Formula & Case & Theory & Remark & Result \\
\hline
an isolated pair of neutral Ni and Nb atoms & lowest electronic state found, relative to the separate atoms & scalar-relativistic Hartree-Fock & not checked against measurements & interaction energy (1.2 Å apart) 43.44 eV; interaction energy (1.3 Å apart) 28.29 eV; interaction energy (1.4 Å apart) 19.25 eV; interaction energy (1.5 Å apart) 13.93 eV; interaction energy (1.6 Å apart) 10.44 eV; interaction energy (1.8 Å apart) 5.622 eV \\
two-atom system of uncharged Br and Xe in free space & pair energy minus the sum of the isolated-atom energies, lowest state found & scalar-relativistic CCSD(T) & not checked against measurements & interaction energy (2.4 Å apart) 1.582 eV; interaction energy (2.6 Å apart) 0.687 eV; interaction energy (2.8 Å apart) 0.273 eV; interaction energy (3 Å apart) 0.091 eV \\
two-atom system of uncharged Ti and Xe in free space & pair energy minus the sum of the isolated-atom energies, lowest state found & scalar-relativistic PBE0 & not checked against measurements & interaction energy (0.6 Å apart) 1085.2 eV; interaction energy (0.7 Å apart) 644.2 eV; interaction energy (0.8 Å apart) 411.3 eV; interaction energy (0.9 Å apart) 275.1 eV; interaction energy (1 Å apart) 186.9 eV; interaction energy (1.1 Å apart) 126.2 eV \\
two-atom system of uncharged Ar and W in free space & pair energy minus the sum of the isolated-atom energies, lowest state found & scalar-relativistic CCSD(T) & not checked against measurements; lacks spin-orbit coupling, which matters here & interaction energy (1 Å apart) 142.7 eV; interaction energy (1.1 Å apart) 93.09 eV; interaction energy (1.2 Å apart) 62.09 eV; interaction energy (1.3 Å apart) 41.95 eV; interaction energy (1.4 Å apart) 28.21 eV; interaction energy (1.5 Å apart) 18.95 eV \\
two-atom system of uncharged Cu and W in free space & pair energy minus the sum of the isolated-atom energies, lowest state found & scalar-relativistic Hartree-Fock & not checked against measurements & interaction energy (0.8 Å apart) 415.7 eV; interaction energy (0.9 Å apart) 245.0 eV \\
an isolated pair of neutral Zn and Sb atoms & lowest electronic state found, relative to the separate atoms & scalar-relativistic r2SCAN & not checked against measurements & interaction energy (2.2 Å apart) 0.373 eV; interaction energy (2.4 Å apart) -0.130 eV; interaction energy (2.6 Å apart) -0.363 eV \\
two-atom system of uncharged Cu and Br in free space & pair energy minus the sum of the isolated-atom energies, lowest state found & scalar-relativistic Hartree-Fock & not checked against measurements & interaction energy (2 Å apart) -1.568 eV \\
two-atom system of uncharged B and I in free space & pair energy minus the sum of the isolated-atom energies, lowest state found & scalar-relativistic CCSD(T) & not checked against measurements & interaction energy (1.1 Å apart) 39.02 eV; interaction energy (1.2 Å apart) 24.54 eV; interaction energy (1.3 Å apart) 14.58 eV; interaction energy (1.4 Å apart) 7.846 eV; interaction energy (1.5 Å apart) 3.372 eV; interaction energy (1.6 Å apart) 0.457 eV \\
two-atom system of uncharged Be and Co in free space & pair energy minus the sum of the isolated-atom energies, lowest state found & scalar-relativistic MP2 & not checked against measurements & interaction energy (0.1 Å apart) 7789.0 eV; interaction energy (0.125 Å apart) 5446.9 eV; interaction energy (0.15 Å apart) 3988.0 eV; interaction energy (0.2 Å apart) 2303.1 eV; interaction energy (0.25 Å apart) 1416.0 eV; interaction energy (0.3 Å apart) 916.9 eV \\
two-atom system of uncharged Sc and Rb in free space & pair energy minus the sum of the isolated-atom energies, lowest state found & scalar-relativistic Hartree-Fock & not checked against measurements & interaction energy (0.25 Å apart) 8368.1 eV; interaction energy (0.3 Å apart) 5491.2 eV; interaction energy (0.35 Å apart) 3827.4 eV; interaction energy (0.4 Å apart) 2666.3 eV; interaction energy (0.45 Å apart) 1881.7 eV; interaction energy (0.5 Å apart) 1372.5 eV \\
two-atom system of uncharged He and Sc in free space & pair energy minus the sum of the isolated-atom energies, lowest state found & scalar-relativistic r2SCAN & not checked against measurements & interaction energy (0.05 Å apart) 8561.0 eV; interaction energy (0.07 Å apart) 5457.0 eV; interaction energy (0.1 Å apart) 3251.2 eV; interaction energy (0.125 Å apart) 2301.9 eV; interaction energy (0.15 Å apart) 1717.3 eV; interaction energy (0.2 Å apart) 1057.0 eV \\
an isolated pair of neutral Be and Xe atoms & lowest electronic state found, relative to the separate atoms & scalar-relativistic ωB97M-V & not checked against measurements & interaction energy (0.4 Å apart) 896.1 eV; interaction energy (0.45 Å apart) 672.0 eV; interaction energy (0.5 Å apart) 512.6 eV; interaction energy (0.6 Å apart) 307.7 eV; interaction energy (0.7 Å apart) 191.7 eV; interaction energy (0.8 Å apart) 125.5 eV \\